First-principles data

According to PBEsol, Hf2CuIn [P4/mmm] has an elastic Debye temperature θ$_{D}$ of 242.6 K.
According to HSE06, LaTi2Zn [P4mm] has an elastic Debye temperature θ$_{D}$ of 322.5 K.
At the vdW-DF2 level, RbBrCl2 [R-3m] shows an elastic Debye temperature θ$_{D}$ of 148.8 K.
According to SevenNet-0+D3(BJ) (machine-learned potential), KRbAsOF5 [Imm2] has an elastic Debye temperature θ$_{D}$ of 201.2 K.
According to PBEsol, Hf$_{4}$C$_{3}$O [#65] has an elastic Debye temperature θ$_{D}$ of 525.8 K.
At the PBEsol level, the calcium magnesium selenide Ca$_{4}$MgSe$_{5}$ [#166] shows an elastic Debye temperature θ$_{D}$ of 336.9 K.
At the LDA level, Pd2AuAl [P4/mmm] shows an elastic Debye temperature θ$_{D}$ of 290.6 K.
At the SevenNet-0 (machine-learned potential) level, Mn3PtC [P-4m2] (remark: doubtful) shows an elastic Debye temperature θ$_{D}$ of 324.9 K.
According to PET-OMat-S (machine-learned potential), the V-Cr-W-Pt compound VCr$_{2}$W$_{3}$Pt$_{6}$ [#12] has an elastic Debye temperature θ$_{D}$ of 361.2 K.
According to PBEsol, NiCuGa2 [I-4m2] has an elastic Debye temperature θ$_{D}$ of 328.6 K.
At the PET-OMAD-S (machine-learned potential) level, In$_{4}$BNP$_{4}$ [#8] shows an elastic Debye temperature θ$_{D}$ of 335.5 K.
According to PBEsol, the cesium rubidium potassium sulfide Cs$_{2}$RbKS$_{2}$ [#115] has an elastic Debye temperature θ$_{D}$ of 135.3 K.
According to GFN1-xTB (tight binding), GeSi3C6 [Cm] (remark: doubtful: it relaxed to a cell whose proportions differ from the given one's by over 8%) has an elastic Debye temperature θ$_{D}$ of 754.6 K.
According to r2SCAN, the Ti-Au compound Ti$_{3}$Au [#123] has an elastic Debye temperature θ$_{D}$ of 322.0 K.
According to r2SCAN, wurtzite aluminum nitride has an elastic Debye temperature θ$_{D}$ of 967.0 K. In the lab, it shows a Debye temperature of 1150 K (298 K).
According to PBEsol, the Ba-Au-Zn compound BaAuZn$_{2}$ [#166] has an elastic Debye temperature θ$_{D}$ of 165.2 K.
At the r2SCAN level, the lutetium indium tin oxide Lu$_{2}$InSn$_{3}$O$_{6}$ [#12] shows an elastic Debye temperature θ$_{D}$ of 333.1 K.
At the PBEsol level, MgScCu [I4mm] shows an elastic Debye temperature θ$_{D}$ of 386.2 K.
At the PET-OMAD-S+D3(BJ) (machine-learned potential) level, the indium gallium aluminum nitride InGa$_{3}$Al$_{2}$N$_{6}$ [#21] shows an elastic Debye temperature θ$_{D}$ of 587.8 K.
At the GFN1-xTB (tight binding) level, In2PAs [P21/m] shows an elastic Debye temperature θ$_{D}$ of 190.8 K.
At the PBEsol level, Hg$_{2}$Mg$_{4}$Se$_{4}$TeS [#8] shows an elastic Debye temperature θ$_{D}$ of 186.4 K.
At the PBEsol level, Al4NP2As [P-4m2] shows an elastic Debye temperature θ$_{D}$ of 511.7 K.
At the SevenNet-0 (machine-learned potential) level, In$_{3}$AlO$_{4}$F$_{4}$ [#156] shows an elastic Debye temperature θ$_{D}$ of 364.6 K.
According to PBEsol+D3, the magnesium mercury zinc telluride MgHgZn$_{2}$Te$_{4}$ [#115] has an elastic Debye temperature θ$_{D}$ of 168.4 K.